Calculated properties

Calculations on tetragonal YPt6Sn (P4/mmm) with r2SCAN yield an imaginary part of the interband dielectric function at 3 eV of 15 and an imaginary part of the interband dielectric function at 5 eV of 8.7.
With r2SCAN+rVV10, we obtain for Rb2TeCl2F4 (I4/mmm) a Bader volume averaged over Rb sites of 28.0 Å3, a Bader volume averaged over Te sites of 14.5 Å3, a Bader volume averaged over Cl sites of 37.4 Å3 and a Bader volume averaged over F sites of 17.5 Å3.